Within PBE, hexagonal CeLaBr$_6$ [P$\bar{6}$] (+3% strain along the [0001] axis, no transverse cell relaxation) is found to have a mean distance to the nearest neighbour of 3.111 Å, a shortest distance from La to its first shell of neighbours of 3.118 Å and a longest distance from La to its first shell of neighbours of 3.249 Å.
Within PBE, orthorhombic PtPd$_2$Fe [Fmmm] (FM state) is found to have a volume of 14.7 Å³/atom.